| Crystal | Symmetry | Case | Theory | Remark | Result |
|---|---|---|---|---|---|
| MgAl₂(0001) | P3̄m1 | 21.5 Å film | PBEsol | - | D(E) averaged from about 0.2 eV below to about 0.2 eV above E_F 0.430 states/eV per atom |
| petříčekite (CuSe₂) | - | (100) slab, 9.9 Å film | PBEsol | - | D(E) averaged from about 0.2 eV below to about 0.2 eV above E_F 0.583 states/eV per atom |
| hexagonal close-packed Ag(0001) | - | 16.4 Å film | LDA | - | D(E) averaged from about 0.2 eV below to about 0.2 eV above E_F 0.304 states/eV per atom |
| WAlN2 | P3m1 | - | PBE | - | D(E) averaged from about 0.2 eV below to about 0.2 eV above E_F 0.684 states/eV per atom; avg. Fermi velocity v_F 2.377 10⁵ m/s |
| Fe2P-type Pt₂Ge | - | - | PBEsol | - | D(E) averaged from about 0.2 eV below to about 0.2 eV above E_F 0.202 states/eV per atom |
| TaWMo(010) | Fmm2 | 6.8 Å film | PBE | - | D(E) averaged from about 0.2 eV below to about 0.2 eV above E_F 0.936 states/eV per atom |
| TiVO₄(010) | Cmmm | 13.0 Å film | AM05 | - | D(E) averaged from about 0.2 eV below to about 0.2 eV above E_F 0.386 states/eV per atom; degree of spin polarisation around E_F 99.42 %; maximum spin magnetic moment on a single atom 1.053 Bohr magnetons |
| Si₂CGe | P3m1 | - | r2SCAN | - | D(E) averaged from about 0.2 eV below to about 0.2 eV above E_F 0.179 states/eV per atom; avg. Fermi velocity v_F 4.718 10⁵ m/s |
| LiPt(112̄0) | P6̄m2 | 8.3 Å film | PBEsol | doubtful | D(E) averaged from about 0.2 eV below to about 0.2 eV above E_F 0.546 states/eV per atom |
| Cu₂Al₃(101̄1) | P3̄m1 | 8.8 Å film | r2SCAN | - | D(E) averaged from about 0.2 eV below to about 0.2 eV above E_F 0.370 states/eV per atom |
| Ru₂Al₃(001) | I4/mmm | 14.3 Å film | LDA | doubtful | D(E) averaged from about 0.2 eV below to about 0.2 eV above E_F 0.210 states/eV per atom |
| Ti3CoPd2Ge3 | Amm2 | - | PBE | - | D(E) averaged from about 0.2 eV below to about 0.2 eV above E_F 0.780 states/eV per atom; Hill shear modulus 65.13 GPa; aggregate Young's modulus Y (VRH) 171.3 GPa |
| hcp Pd | P63/mmc | (0001) surface, 18.5 Å film | PBEsol | - | D(E) averaged from about 0.2 eV below to about 0.2 eV above E_F 2.433 states/eV per atom |
| CoPtSi₂(001) | P2₁ | 14.1 Å film | PBE | - | D(E) averaged from about 0.2 eV below to about 0.2 eV above E_F 0.338 states/eV per atom |
| CoPtGeSi(100) | P2₁ | 4.8 Å film | MS2 | - | D(E) averaged from about 0.2 eV below to about 0.2 eV above E_F 0.813 states/eV per atom |
| Al(110) | - | 5.7 Å film | PBEsol | doubtful | D(E) averaged from about 0.2 eV below to about 0.2 eV above E_F 0.440 states/eV per atom |
| AuAg(112̄0) | R3̄m | 4.4 Å film | revPBE | doubtful | D(E) averaged from about 0.2 eV below to about 0.2 eV above E_F 0.297 states/eV per atom |
| eta-AuSn₄(001) | Ccce | 6.4 Å film | PBE | - | D(E) averaged from about 0.2 eV below to about 0.2 eV above E_F 0.393 states/eV per atom |
| MoP(112̄0) | P6̄m2 | 4.9 Å film | r2SCAN+SOC | doubtful | D(E) averaged from about 0.2 eV below to about 0.2 eV above E_F 0.342 states/eV per atom |
| cubic LuH₂ | - | - | PBEsol | - | D(E) averaged from about 0.2 eV below to about 0.2 eV above E_F 0.190 states/eV per atom; avg. Fermi velocity v_F 7.243 10⁵ m/s |
| orthorhombic FeB₄(010) | - | 5.3 Å film | r2SCAN | - | D(E) averaged from about 0.2 eV below to about 0.2 eV above E_F 0.439 states/eV per atom |
| Pt2GeSi | Pmma | (100) surface, 7.4 Å film | r2SCAN | - | D(E) averaged from about 0.2 eV below to about 0.2 eV above E_F 0.235 states/eV per atom |
| CoPdNi2 | C2/m | (010) surface, 3.9 Å film | PBE | - | D(E) averaged from about 0.2 eV below to about 0.2 eV above E_F 1.517 states/eV per atom; degree of spin polarisation around E_F -76.40 %; maximum spin magnetic moment on a single atom 2.017 Bohr magnetons |
| Hf2Zr2C3N | R-3m | (11-20) surface, 4.9 Å film | PBEsol | - | D(E) averaged from about 0.2 eV below to about 0.2 eV above E_F 0.470 states/eV per atom |